## Ta2N (P-31m)
r2SCAN meta-GGA results
cell volume per atom: 13 Å³ per atom

## MnCu5 (Cmmm)
MACE-MPA-0 (machine-learned potential) results
cell volume per atom: 12 Å³ per atom

## half-Heusler HfIrSb (F-43m)
DFT (PBEsol) results
remark: without LO-TO splitting
highest Γ-point phonon frequency: 177 cm⁻¹

## Ti5Ta (P-1)
HSE06 hybrid DFT results
min. optical phonon freq. at Γ (imag. as negative): -125.7 cm⁻¹

## Ge3 S2 Sn3 Te4 (#8)
r2SCAN meta-GGA results
harmonic average of the effective mass of holes over crystal directions: 0.252 m₀
arithmetic mean of the Voigt and Reuss shear moduli: 18.35 GPa
Young's modulus (Voigt–Reuss–Hill average): 45.38 GPa
Poisson's ratio from the Hill-averaged bulk and shear moduli: 0.237
polycrystalline longitudinal sound velocity: 3.092 km s⁻¹
S-wave velocity of the polycrystalline material: 1.816 km s⁻¹

## In1 O8 Sc3 Zn2 (#166)
TASK results
computed band gap: 4.5 eV

## As4 B2 In3 Sb1 (#160), on the lattice of Ga3B2As4Sb
r2SCAN meta-GGA results
computed band gap: 0.0 eV

## Cd1 Mg4 S6 Zn1 (#12)
HSE06 hybrid DFT results
K_0: 82 GPa

## MgIn2HfO6 (R3)
DFT (PBEsol) results
m_e*: 0.31 m₀

## CaAg2SiSe4 (I222)
HISS results
Debye temperature (elastic): 171.7 K

## La1 Ru1 Sr1 (#63)
DFT (PBEsol) results
computed band gap: 0.0 eV

## Sn5Pb3Si2 (Cm), on the lattice of Sn5Ge3Si2
HSE06 hybrid DFT results
computed band gap: 0.0 eV